First-principles data

crystal & symmetry & system & functional & remark & result \\
\hline
Ag2CeN2 & P-3m1 & - & LDA & - & DOS within ~0.2 eV of E_F 0.200 states/eV per atom \\
BaFeRhO6 & P312 & under an applied pressure of 1.5 GPa & PBEsol+SOC & doubtful & DOS within ~0.2 eV of E_F 0.283 states/eV per atom; largest atomic spin magnetic moment 1.777 Bohr magnetons; largest magnitude of the atomic orbital moment μ_L 0.014 Bohr magnetons \\
PbHgSe2 & P4/mmm & - & LDA & - & DOS within ~0.2 eV of E_F 0.418 states/eV per atom \\
Nb3Co3GeSi2 & P-6 & - & PBEsol & - & DOS within ~0.2 eV of E_F 0.844 states/eV per atom; DOS spin polarization near E_F -10.84 %; largest atomic spin magnetic moment 0.258 Bohr magnetons \\
Ta4W5 & P-3m1 & - & optB88-vdW & - & DOS within ~0.2 eV of E_F 0.634 states/eV per atom \\
RuCo2NiAl2 & P3m1 & at 5 GPa & HSE06 & - & DOS within ~0.2 eV of E_F 0.273 states/eV per atom; DOS spin polarization near E_F -20.17 %; largest atomic spin magnetic moment 1.607 Bohr magnetons \\
Pb2TiRuO6 & P4/mmm & - & TPSS & - & DOS within ~0.2 eV of E_F 0.284 states/eV per atom; DOS spin polarization near E_F 7.98 %; largest atomic spin magnetic moment 1.059 Bohr magnetons \\
Ti2CrAg & P4/mmm & - & vdW-DF3-opt2 & - & DOS within ~0.2 eV of E_F 0.928 states/eV per atom; mean Fermi velocity ⟨v_F⟩ 2.987 10⁵ m/s \\
2H-NbSe2 & - & - & rev-vdW-DF2 & doubtful: a label or description may not fit the structure that was computed & DOS within ~0.2 eV of E_F 0.970 states/eV per atom; relative energy (octahedral 1T polymorph taken as zero) -18.39 meV atom⁻¹ \\
AgZn5 & F-43m & - & HSE06 & - & DOS within ~0.2 eV of E_F 0.221 states/eV per atom; VRH shear modulus G 7.91 GPa; Young's modulus (Voigt–Reuss–Hill average) 22.95 GPa; Poisson's ratio ν_H in the Hill approximation 0.451; polycrystalline longitudinal sound velocity 3.378 km/s; S-wave velocity of the polycrystalline material 1.009 km/s \\
Hf2Ni2Au & P4/mbm & -3% (100) biaxial strain, out-of-plane dimension fixed & SG4 & - & DOS within ~0.2 eV of E_F 0.471 states/eV per atom; strain energy 38.81 meV atom⁻¹; average in-plane normal stress (+ tensile, − compressive) -14.25 GPa \\
TiMo2Ni & R-3m & - & HSE06 & - & DOS within ~0.2 eV of E_F 0.853 states/eV per atom; mean Fermi velocity ⟨v_F⟩ 3.400 10⁵ m/s \\
P3Se4 & R-3m & - & rVV10 & - & DOS within ~0.2 eV of E_F 0.460 states/eV per atom \\
Ti2TaAl3 & Cmmm & -1.2% [100] uniaxial strain & LDA & - & DOS within ~0.2 eV of E_F 0.690 states/eV per atom \\
Fe2CoPd3Ni2 & R3m & at 3 GPa & PBEsol & - & DOS within ~0.2 eV of E_F 0.992 states/eV per atom; DOS spin polarization near E_F -58.33 %; largest atomic spin magnetic moment 2.802 Bohr magnetons \\
Yb3InC & Pm-3m & - & r2SCAN+rVV10 & - & DOS within ~0.2 eV of E_F 1.387 states/eV per atom \\
La3Cu2 & I4/mmm & - & HSE06 & - & DOS within ~0.2 eV of E_F 0.928 states/eV per atom \\
Rh3Co & Pm-3m & +1.5% [110] uniaxial strain & OFR2 & - & DOS within ~0.2 eV of E_F 1.323 states/eV per atom; mean Fermi velocity ⟨v_F⟩ 3.626 10⁵ m/s; DOS spin polarization near E_F -11.97 %; largest atomic spin magnetic moment 1.939 Bohr magnetons; strain energy 3.046 meV atom⁻¹; tension-positive uniaxial stress 5.274 GPa \\
Ni2B & I4/mcm & +1% [001] uniaxial strain & AM05 & - & DOS within ~0.2 eV of E_F 0.604 states/eV per atom \\
ordered HgSnSe0.5Te1.5 & C2/m & fixed Pb2Sn2SeTe3 cell & SCAN & - & DOS within ~0.2 eV of E_F 0.416 states/eV per atom \\
Hf2NbSe3Te3 & P3m1 & (0001)-plane biaxial strain: -1% & LAK & - & DOS within ~0.2 eV of E_F 0.404 states/eV per atom \\
WPt4Cu3 & I4/mmm & - & HSE06 & - & DOS within ~0.2 eV of E_F 0.287 states/eV per atom \\
In2BiSe & R-3m & fixed In2BiTe cell & r2SCAN+D4 & - & DOS within ~0.2 eV of E_F 0.404 states/eV per atom; mean Fermi velocity ⟨v_F⟩ 8.620 10⁵ m/s \\
HfNb2Cu & P4/mmm & - & PBEsol+SOC & - & DOS within ~0.2 eV of E_F 0.902 states/eV per atom \\